At the scalar-relativistic PBE0 level, the isolated neutral Lu–Lu diatomic system (head-on impact, CM-frame energies, lowest electronic state obtained) (remark: not checked against measurements) shows a distance of closest approach (at 1000 eV) of 0.745 Å and a distance of closest approach (at 3000 eV) of 0.567 Å. At the scalar-relativistic CCSD(T) level, a single gas-phase pair of neutral Fe and Ge atoms (head-on impact, CM-frame energies, lowest electronic state obtained) (remark: not checked against measurements; less sure, as one determinant describes the pair poorly) shows a distance of closest approach (at 1 eV) of 1.756 Å, a distance of closest approach (at 3 eV) of 1.657 Å, a distance of closest approach (at 10 eV) of 1.467 Å and a distance of closest approach (at 30 eV) of 1.248 Å.